Computed values

At the transition-state theory on RPBE//r²SCAN+rVV10 level, the reaction O-Ni(C5H5)* + H2S → O-Ni(SH)* + CpH (co-reactant's ligand exchange; following O-H* + NiCp2 → O-Ni(C5H5)* + CpH; the grafted Ni is bonded to one O of the surface) on hydroxylated α-cristobalite SiO$_{2}$(101) with 4.9 single silanols per nm² (1.63 nm² cell) (remark: r2SCAN+rVV10 missed its lab check on barriers; a spin crossing wasn't calculated) shows a log rate (base 10, s⁻¹ per free site) with the gas at 1 Torr as the initial state, at 100 °C of -9.6, a log rate (base 10, s⁻¹ per free site) with the gas at 1 Torr as the initial state, at 200 °C of -7.3, a log rate (base 10, s⁻¹ per free site) with the gas at 1 Torr as the initial state, at 300 °C of -5.8 and a log rate (base 10, s⁻¹ per free site) with the gas at 1 Torr as the initial state, at 400 °C of -4.7.